At the r²SCAN level, LiY$_{2}$Pt$_{2}$Pb$_{2}$ [P$\bar{4}$m2] shows a volume per atom of 22.1 Å³/atom. At the PBE level, L-Mg$_{2}$NF shows a ΔE$_{f}$ of -1.78 eV/atom.